Hf2N3Nb (No. 65) by r²SCAN => density 12.04 g/cc, mean nearest-neighbour distance 2.203 Å, a-axis length 4.478 Å, cell parameter along the b axis 13.55 Å, lattice constant c 4.472 Å
O6Pb2SnTi (No. 123) by GGA-PBE => density 8.506 g/cc, mean nearest-neighbour distance 2.164 Å, a-axis length 5.706 Å, lattice constant c 4.059 Å, average of the 6 shortest interatomic distances from the Sn site 2.053 Å
BaO4Se (No. 216) by GGA-PBEsol => density 4.327 g/cc, mean nearest-neighbour distance 1.895 Å, a-axis length 7.549 Å, average of the 4 shortest interatomic distances from the Se site 1.649 Å
Ag3Pt (No. 221) by GGA-PBE => density 12.61 g/cc, mean nearest-neighbour distance 2.890 Å, a-axis length 4.088 Å, average of the 12 shortest interatomic distances from the Ag site 2.890 Å